HISS run on O vacancy near the amorphous SiO2/amorphous InGaZnO4 interface, d_int = 0.1 Å (in a-SiO2, from interface #2) (remark: one site in one model; a metastable level in HSE06; a nearby site is lower; a lower state of another sort isn't counted; the same calculation in HSE06 missed its lab check) finished: (+2/+1) charge transition level above the a-InGaZnO4 VBM = 3.23 eV
r2SCAN run on an Al vacancy with added H near the interface of amorphous Al2O3 on amorphous InGaZnO4, 1.8 Å into the amorphous Al2O3 from interface 1 (remark: one site in one model; a metastable level in HSE06; the glass itself may hold the carrier; the same calculation in HSE06 missed its lab check) finished: (-1/-2) charge transition level above the a-InGaZnO4 VBM = 0.30 eV
r2SCAN run on a Ga vacancy with added H near the interface of amorphous HfO2 on amorphous InGaZnO4, 1.0 Å into the amorphous InGaZnO4 from interface 1 (remark: one site in one model; the glass itself may hold the carrier; includes a wider rearrangement of the stack; an unsure charge correction; its depth differs with its charge; the same calculation in HSE06 missed its lab check) finished: (+3/+1) charge transition level above the a-InGaZnO4 VBM = 0.44 eV, (+1/0) charge transition level above the a-InGaZnO4 VBM = 0.87 eV